Calculated properties

tetragonal YAu2Al4Si in P4/nmm, tetragonal, neutral Al_Au defect (8-fold site), 32-atom supercell by v2-sregTM => average DOS within approximately ±0.4 eV of the Fermi level 0.272 states/eV per atom
TaGeTe4, 2D sheet by DFT-PBEsol => average DOS within approximately ±0.4 eV of the Fermi level 0.355 states/eV per atom
orthorhombic WPt in Pmma, orthorhombic by DFT-r2SCAN => average DOS within approximately ±0.4 eV of the Fermi level 0.554 states/eV per atom
triclinic AgCu19 in P-1, triclinic, neutral V_Cu defect (site 3 of 10), 40-atom supercell by DFT-HSE06 => average DOS within approximately ±0.4 eV of the Fermi level 0.224 states/eV per atom
tetragonal CoPdNi2 in P4/mmm, tetragonal, Al_Co defect, 1 out of 8 by DFT-PBEsol => average DOS within approximately ±0.4 eV of the Fermi level 1.200 states/eV per atom, spin polarisation in the vicinity of the Fermi level -54.66 %, M_tot per cell 22.92 μ_B, maximum local spin moment 1.817 μ_B
rhombohedral Ga2Al3N4P in R3m, rhombohedral by r²SCAN-L => average DOS within approximately ±0.4 eV of the Fermi level 0.065 states/eV per atom
monoclinic Co3In2O8 in C2/m, monoclinic, neutral V_In defect, 26-atom supercell by DFT-r2SCAN => average DOS within approximately ±0.4 eV of the Fermi level 0.335 states/eV per atom, spin polarisation in the vicinity of the Fermi level -71.78 %, M_tot per cell 5 μ_B, maximum local spin moment 0.620 μ_B
orthorhombic Mg4La2PtCu in Amm2, orthorhombic, neutral La_Mg defect (next to 2 Cu, 5 La, 4 Mg and 1 Pt), 32-atom supercell by DFT-r2SCAN => average DOS within approximately ±0.4 eV of the Fermi level 0.623 states/eV per atom
rhombohedral Au7In6Sn2 in R3, rhombohedral, Ge_In defect (11-fold site), 1 out of 12 by DFT (LDA) => average DOS within approximately ±0.4 eV of the Fermi level 0.385 states/eV per atom
trigonal TaW3Se6Te2 in P3m1, trigonal, As_Te defect (next to 3 Ta), 1 out of 6 by r²SCAN+D3(BJ) => average DOS within approximately ±0.4 eV of the Fermi level 0.242 states/eV per atom
tetragonal Sc2AsSe in P4/mmm, tetragonal, neutral As_Se defect, 32-atom supercell by r²SCAN+SOC => average DOS within approximately ±0.4 eV of the Fermi level 0.358 states/eV per atom
Co2CuAgAl4 in C222 by DFT-HSE06 => average DOS within approximately ±0.4 eV of the Fermi level 0.110 states/eV per atom, highest Gamma-point phonon wavenumber of the calculated cell 486.9 cm-1, energy of mixing ΔE_mix (reference states: CoCuAl2 and CoAgAl2, both in space group Cmme) 9.390 meV atom⁻¹
monoclinic Nb6Mo5Ge in C2/m, monoclinic by BLYP => average DOS within approximately ±0.4 eV of the Fermi level 0.652 states/eV per atom
YAuSi in P63mc, neutral Si vacancy, 24-atom cell by DFT-HSE06 => average DOS within approximately ±0.4 eV of the Fermi level 0.359 states/eV per atom
orthorhombic Ca5NbN4F2 in Amm2, orthorhombic, neutral V_F defect, 36-atom supercell by r²SCAN+SOC => average DOS within approximately ±0.4 eV of the Fermi level 0.099 states/eV per atom
Ti2V2W3 in R-3m, neutral V-on-W antisite (8-fold site), 28-atom cell by r²SCAN+rVV10 => average DOS within approximately ±0.4 eV of the Fermi level 1.302 states/eV per atom
tetragonal La4SbTe7 in P-4m2, tetragonal, P_Te defect (site 2 of 5), 1 out of 14 by SOGGA => average DOS within approximately ±0.4 eV of the Fermi level 0.221 states/eV per atom
orthorhombic diniobium carbide in Pnma, orthorhombic, vanadium substituting for niobium (site 2 of 2), 1 out of 16 by DFT-PBEsol => average DOS within approximately ±0.4 eV of the Fermi level 0.498 states/eV per atom
tetragonal SrRh2B2N in I4/mmm, tetragonal by DFT (LDA) => average DOS within approximately ±0.4 eV of the Fermi level 0.302 states/eV per atom
G-phase Ti6Co7Al16, Ru_Co defect (site 1 of 2), 1 out of 7 by DFT-r2SCAN => average DOS within approximately ±0.4 eV of the Fermi level 0.523 states/eV per atom, spin polarisation in the vicinity of the Fermi level -19.19 %, M_tot per cell 7.996 μ_B, maximum local spin moment 0.678 μ_B
tetragonal Zr4PtGa in I422, tetragonal by DFT-PBEsol => average DOS within approximately ±0.4 eV of the Fermi level 1.065 states/eV per atom
Ag3Cu2Al in P3m1, neutral Cu vacancy (site 1 of 2), 24-atom cell by DFT-r2SCAN => average DOS within approximately ±0.4 eV of the Fermi level 0.272 states/eV per atom
cubic Pu4AsP3 in Pm-3m, cubic by DFT-PBEsol => average DOS within approximately ±0.4 eV of the Fermi level 2.914 states/eV per atom, spin polarisation in the vicinity of the Fermi level 95.06 %, VRH shear modulus G 55.16 GPa, polycrystalline Young's modulus (Hill) 136.9 GPa, highest Gamma-point phonon wavenumber of the calculated cell 237.7 cm-1, maximum local spin moment 4.558 μ_B
monoclinic Sc6Te3SeS2 in C2/m, monoclinic, neutral V_Te defect (site 1 of 2), 36-atom supercell by r²SCAN+SOC => average DOS within approximately ±0.4 eV of the Fermi level 0.512 states/eV per atom
hexagonal MgIrP in P-62m, hexagonal, As_P defect (next to 3 Ir and 6 Mg), As doping level: 11.1% by SCAN => average DOS within approximately ±0.4 eV of the Fermi level 0.230 states/eV per atom
orthorhombic Pt13Ag3 in Amm2, orthorhombic, Au_Ag defect (next to 1 Ag and 11 Pt), 1 out of 6 by DFT-r2SCAN => average DOS within approximately ±0.4 eV of the Fermi level 1.170 states/eV per atom
trigonal RuRh in P-3m1, trigonal, Pt_Rh defect (next to 12 Rh), Pt doping level: 6.25% by DFT-r2SCAN => average DOS within approximately ±0.4 eV of the Fermi level 1.171 states/eV per atom
full-Heusler ZrRu2Sn, neutral V_Sn defect, 32-atom supercell by DFT-r2SCAN => average DOS within approximately ±0.4 eV of the Fermi level 0.581 states/eV per atom
monoclinic Ni17PtSi6 in C2, monoclinic by rev-vdW-DF2 => average DOS within approximately ±0.4 eV of the Fermi level 0.774 states/eV per atom
trigonal PtSeTe in P3m1, trigonal, neutral V_Te defect, 27-atom supercell by DFT (LDA) => average DOS within approximately ±0.4 eV of the Fermi level 0.422 states/eV per atom
orthorhombic In5AlAs3Sb3 in Amm2, orthorhombic, S_As defect (next to 6 In), 1 out of 12 by DFT (LDA) => average DOS within approximately ±0.4 eV of the Fermi level 0.369 states/eV per atom
hexagonal CaPd4Al6 in P-6m2, hexagonal by r²SCAN+SOC => average DOS within approximately ±0.4 eV of the Fermi level 0.327 states/eV per atom